| compound | space group | case | functional | result | measured |
|---|---|---|---|---|---|
| Fe3Co2Ni | P4/mmm, #123 | +2% uniaxial strain parallel to [001] | LDA | a 2.784 angstrom; c 8.193 angstrom; theoretical density 9.001 g/cm^3; average distance from each atom to its closest neighbor 2.390 angstrom; shortest Fe–X distance (X in the first shell) 2.385 angstrom; first-shell Fe bond distance (max.) 2.784 angstrom | - |
| Hf5C4N | R-3m, #166 | - | r2SCAN | a 3.265 angstrom; c 39.89 angstrom; theoretical density 12.91 g/cm^3; average distance from each atom to its closest neighbor 2.279 angstrom | - |
| bcc Fe | Im-3m, #229 | +3% biaxial strain parallel to (111) | PBEsol | a 2.826 angstrom; theoretical density 8.228 g/cm^3; average distance from each atom to its closest neighbor 2.373 angstrom; shortest Fe–X distance (X in the first shell) 2.373 angstrom; first-shell Fe bond distance (max.) 2.472 angstrom; (111) out-of-plane strain -1.591 % | unstrained Fe (α (bcc), Im-3m): a = 2.866 Å (298 K); unstrained Fe (α, Im-3m): density = 7.87 g/cm³ |
| Ti4NbN5 | C2/m, #12 | +1% biaxial strain parallel to (010) | r2SCAN | a 10.14 angstrom; unit-cell parameter b 2.996 angstrom; c 7.496 angstrom; theoretical density 5.942 g/cm^3; average distance from each atom to its closest neighbor 2.120 angstrom; shortest Ti–X distance (X in the first shell) 2.102 angstrom | - |
| NaSb | P4/mmm, #123 | -1% biaxial strain parallel to (001) | PBEsol | a 3.205 angstrom; c 4.825 angstrom; theoretical density 4.849 g/cm^3; average distance from each atom to its closest neighbor 3.205 angstrom; shortest Sb–X distance (X in the first shell) 3.205 angstrom; first-shell Sb bond distance (max.) 3.310 angstrom | unstrained NaSb (monoclinic, P21/c): density = 4.03 g/cm³ (calculated from crystal structure) |
| W3MoS2Te6 | Pm, #6 | +1% biaxial strain parallel to (001) | PBE+D3(BJ) | a 6.310 angstrom; unit-cell parameter b 3.398 angstrom; c 12.98 angstrom; theoretical density 8.818 g/cm^3; average distance from each atom to its closest neighbor 2.590 angstrom; shortest Mo–X distance (X in the first shell) 2.414 angstrom | - |
| PbCdTe2 | P-6m2, #187 | external pressure of 3 GPa | rev-vdW-DF2 | a 4.381 angstrom; c 17.74 angstrom; theoretical density 6.473 g/cm^3; average distance from each atom to its closest neighbor 2.828 angstrom; shortest Te–X distance (X in the first shell) 2.723 angstrom; first-shell Te bond distance (max.) 3.006 angstrom | - |
| Zr3HfO8 | P-4m2 | +3% biaxial strain in the (110) plane | PBEsol | a 3.606 angstrom; c 10.64 angstrom; theoretical density 6.970 g/cm^3; average distance from each atom to its closest neighbor 2.066 angstrom; shortest O–X distance (X in the first shell) 2.066 angstrom; first-shell O bond distance (max.) 2.068 angstrom | - |
| PdTe2 | Pa-3, #205 | external pressure of 4 GPa | PBEsol | a 6.512 angstrom; theoretical density 8.698 g/cm^3; average distance from each atom to its closest neighbor 2.689 angstrom; shortest Te–X distance (X in the first shell) 2.689 angstrom; first-shell Te bond distance (max.) 2.955 angstrom; volume change -3.831 % | PdTe2 (CdI2 type, P-3m1) at ambient pressure: density = 8.29 g/cm³ (polycrystal) |
| ScZrGa2 | Pmmm, #47 | -1% biaxial strain parallel to (001) | PBEsol | a 3.013 angstrom; unit-cell parameter b 3.886 angstrom; c 6.125 angstrom; theoretical density 6.381 g/cm^3; average distance from each atom to its closest neighbor 2.891 angstrom; shortest Sc–X distance (X in the first shell) 2.885 angstrom | - |
| Li2NbOsO6 | R3, #146 | - | PBE | a 5.168 angstrom; c 13.72 angstrom; theoretical density 6.168 g/cm^3; average distance from each atom to its closest neighbor 1.973 angstrom; shortest Nb–X distance (X in the first shell) 1.969 angstrom; first-shell Nb bond distance (max.) 2.020 angstrom | - |
| Na3CoP2O8 | C2/c, #15 | - | PBE+U | a 9.138 angstrom; unit-cell parameter b 5.113 angstrom; c 13.96 angstrom; conventional unit cell angle β 93.10 degrees | - |
| zinc-blende CdSe | F-43m, #216 | external pressure of 2 GPa | PBEsol | a 6.020 angstrom; theoretical density 5.826 g/cm^3; average distance from each atom to its closest neighbor 2.607 angstrom; shortest Se–X distance (X in the first shell) 2.607 angstrom; first-shell Se bond distance (max.) 2.607 angstrom; volume change -3.365 % | CdSe (cubic, F-43m) at ambient pressure: a = 6.052 Å; CdSe (zincblende, F-43m) at ambient pressure: density = 5.74 g/cm³ (300 K) |
| MgCdSe2 | P3m1, #156 | -0.75% biaxial strain parallel to (11-20) | PBE | a 4.299 angstrom; c 6.949 angstrom; theoretical density 4.366 g/cm^3; average distance from each atom to its closest neighbor 2.612 angstrom; shortest Cd–X distance (X in the first shell) 2.656 angstrom; first-shell Cd bond distance (max.) 2.669 angstrom | - |
| WMo2N3 | C2/m | +2.4% uniaxial strain along [001] | PBEsol | a 14.62 angstrom; unit-cell parameter b 2.808 angstrom; c 5.812 angstrom; theoretical density 11.63 g/cm^3; average distance from each atom to its closest neighbor 2.169 angstrom; shortest W–X distance (X in the first shell) 2.160 angstrom | - |
| CsCl-type LiAu | Pm-3m | - | PBEsol | a 3.059 angstrom | - |